DFT results

| Compound | Symmetry | Case | Functional | Remark | Result |
|---|---|---|---|---|---|
| TiPtAu2 | P4/mmm | - | HSE | - | near-Fermi-level density of states (DOS, window half-width ≈ 0.2 eV) 0.359 states/eV per atom; spin polarisation of the electronic states near the Fermi level 32.91 %; highest spin moment of any atom 1.373 Bohr magnetons |
| ZnZr6Sn | P-6m2 | - | MS-B86bl | - | near-Fermi-level density of states (DOS, window half-width ≈ 0.2 eV) 0.838 states/eV per atom |
| Hf2TaSe3Te3 | P3m1 | (0001) plane strained biaxially by -4.5% | r²SCAN | doubtful | near-Fermi-level density of states (DOS, window half-width ≈ 0.2 eV) 0.410 states/eV per atom |
| ScPdCu | I4mm | - | r2SCAN+SOC | - | near-Fermi-level density of states (DOS, window half-width ≈ 0.2 eV) 0.578 states/eV per atom; average band velocity magnitude at E_F 4.260 10⁵ m/s |
| Rh2Cu3 | I4/mmm | - | HSE | - | near-Fermi-level density of states (DOS, window half-width ≈ 0.2 eV) 0.487 states/eV per atom; spin polarisation of the electronic states near the Fermi level -42.93 %; highest spin moment of any atom 1.173 Bohr magnetons |
| Sc3AlN | Pm-3m | - | HSE | - | near-Fermi-level density of states (DOS, window half-width ≈ 0.2 eV) 0.374 states/eV per atom |
| ordered YTe0.5Se0.5 | P4mm | lattice parameters set to In2TeSe values | OFR2 | - | near-Fermi-level density of states (DOS, window half-width ≈ 0.2 eV) 0.563 states/eV per atom; average band velocity magnitude at E_F 5.125 10⁵ m/s |
| TaMoIr2 | I-4m2 | lattice parameters set to TaFeIr2 values | r2SCAN+rVV10 | - | near-Fermi-level density of states (DOS, window half-width ≈ 0.2 eV) 0.763 states/eV per atom; average band velocity magnitude at E_F 4.277 10⁵ m/s |
| Ti3S3Se2Te | R3 | external pressure of 2 GPa | SOGGA11 | - | near-Fermi-level density of states (DOS, window half-width ≈ 0.2 eV) 0.318 states/eV per atom |
| Ta3In | P4/mmm | (100) plane strained biaxially by +1.2% | HSE | - | near-Fermi-level density of states (DOS, window half-width ≈ 0.2 eV) 0.430 states/eV per atom; average band velocity magnitude at E_F 4.329 10⁵ m/s; total energy per atom referenced to zero strain 3.563 meV atom⁻¹; direction-averaged in-plane stress σ_ip (positive for tension) 2.720 GPa |
| CaLa2YRu | P4/mmm | - | r²SCAN | - | near-Fermi-level density of states (DOS, window half-width ≈ 0.2 eV) 0.977 states/eV per atom; direction-averaged Drude plasma frequency 3.117 eV; bare in-plane plasma frequency ω_p,ab 3.165 eV; Drude plasma frequency for light polarized along c 3.018 eV; directionally averaged resistivity–mean free path product 19.65 10⁻¹⁶ Ω m²; in-plane ρ_0 × λ (⊥ c) 19.88 10⁻¹⁶ Ω m² |
| ZrWS3Se | P3m1 | - | SCAN+rVV10 | - | near-Fermi-level density of states (DOS, window half-width ≈ 0.2 eV) 0.268 states/eV per atom |
| BaBe2Sb2 | I4/mmm | - | r²SCAN | - | near-Fermi-level density of states (DOS, window half-width ≈ 0.2 eV) 0.043 states/eV per atom |
| fluorite-type cobalt disilicide | Fm-3m | - | GGA-PBEsol | - | near-Fermi-level density of states (DOS, window half-width ≈ 0.2 eV) 0.342 states/eV per atom; average band velocity magnitude at E_F 7.488 10⁵ m/s |
| SrAgZnAl2 | Imm2 | - | WC | - | near-Fermi-level density of states (DOS, window half-width ≈ 0.2 eV) 0.494 states/eV per atom |
| LaAl2Sb | P4/mmm | lattice parameters set to LaSn2Sb values | GGA-PBEsol | - | near-Fermi-level density of states (DOS, window half-width ≈ 0.2 eV) 0.605 states/eV per atom; average band velocity magnitude at E_F 6.275 10⁵ m/s |
| CaY2Pt3 | P4/mmm | - | WC | - | near-Fermi-level density of states (DOS, window half-width ≈ 0.2 eV) 0.473 states/eV per atom |
| ZrCuGaAl | Pmmm | - | HSE | - | near-Fermi-level density of states (DOS, window half-width ≈ 0.2 eV) 0.255 states/eV per atom; average band velocity magnitude at E_F 7.985 10⁵ m/s |
| CaLu3 | P-6m2 | - | AM05 | - | near-Fermi-level density of states (DOS, window half-width ≈ 0.2 eV) 1.620 states/eV per atom; average band velocity magnitude at E_F 1.455 10⁵ m/s |
| infinite-layer CaCuO2 | - | [100] axis strained uniaxially by +2% | MS-PBEl | - | near-Fermi-level density of states (DOS, window half-width ≈ 0.2 eV) 0.177 states/eV per atom; average band velocity magnitude at E_F 6.783 10⁵ m/s; total energy per atom referenced to zero strain 2.786 meV atom⁻¹; uniaxial stress (tension positive) 4.070 GPa |
| ordered BaSr0.5Ca0.5Sb | P-4m2 | - | GGA-PBEsol | doubtful: the average over energy may be far from the value at the Fermi level itself, and can even change the other way | near-Fermi-level density of states (DOS, window half-width ≈ 0.2 eV) 1.634 states/eV per atom |
| Mo4Al3Pt | Fmm2 | - | DFT-LDA | - | near-Fermi-level density of states (DOS, window half-width ≈ 0.2 eV) 0.578 states/eV per atom |
| Au7Rh | Fm-3m | - | DFT-LDA | - | near-Fermi-level density of states (DOS, window half-width ≈ 0.2 eV) 0.564 states/eV per atom |
| PbCdSn2Sb4 | I-4 | - | HSE | - | near-Fermi-level density of states (DOS, window half-width ≈ 0.2 eV) 0.175 states/eV per atom |
| Li3Ga | Fm-3m | (110) plane strained biaxially by -2.4% | MS2 | - | near-Fermi-level density of states (DOS, window half-width ≈ 0.2 eV) 0.379 states/eV per atom; average band velocity magnitude at E_F 8.315 10⁵ m/s; total energy per atom referenced to zero strain 4.749 meV atom⁻¹; direction-averaged in-plane stress σ_ip (positive for tension) -2.006 GPa |
| ordered ScTe0.5Se0.5 | P-6m2 | - | GGA-PBEsol | - | near-Fermi-level density of states (DOS, window half-width ≈ 0.2 eV) 0.704 states/eV per atom; average band velocity magnitude at E_F 3.052 10⁵ m/s; polycrystalline shear modulus in the Voigt-Reuss-Hill approximation 44.95 GPa; VRH Young's modulus 113.4 GPa; elastic stiffness coefficient c11 115.8 GPa; elastic stiffness coefficient c12 40.27 GPa |
| Ga2Se2Te | R-3m | (0001) plane strained biaxially by +0.5% | MGGAC | - | near-Fermi-level density of states (DOS, window half-width ≈ 0.2 eV) 0.224 states/eV per atom |
| ordered NbW0.5Mo0.5 | P4/mmm | - | r2SCAN+SOC | - | near-Fermi-level density of states (DOS, window half-width ≈ 0.2 eV) 0.595 states/eV per atom; average band velocity magnitude at E_F 7.354 10⁵ m/s |
| TiNiCuAl | F-43m | +1% biaxial strain in the (001) plane, other dimensions held | optB86b-vdW | - | near-Fermi-level density of states (DOS, window half-width ≈ 0.2 eV) 0.531 states/eV per atom; average band velocity magnitude at E_F 3.090 10⁵ m/s; total energy per atom referenced to zero strain 2.513 meV atom⁻¹; direction-averaged in-plane stress σ_ip (positive for tension) 3.172 GPa |
| ZrIrZnIn | F-43m | -1% uniaxial strain along [110] | AM05 | - | near-Fermi-level density of states (DOS, window half-width ≈ 0.2 eV) 0.212 states/eV per atom; average band velocity magnitude at E_F 2.622 10⁵ m/s |
| Ti2V2Pt | I4/mmm | - | LAK | - | near-Fermi-level density of states (DOS, window half-width ≈ 0.2 eV) 0.974 states/eV per atom |
| Cu2HgGeTe2SSe | Cm | +2.4% uniaxial strain along [001], other dimensions held | DFT-LDA | - | near-Fermi-level density of states (DOS, window half-width ≈ 0.2 eV) 0.110 states/eV per atom; total energy per atom referenced to zero strain 4.402 meV atom⁻¹; uniaxial stress (tension positive) 2.387 GPa |